{"formula": "ordered ZnS0.75Se0.25(11-20) slab", "sg": "P3m1", "case": "film thickness 7.6 Å", "xc": "HSE06@PBE", "calculated bandgap energy [eV]": 3.74}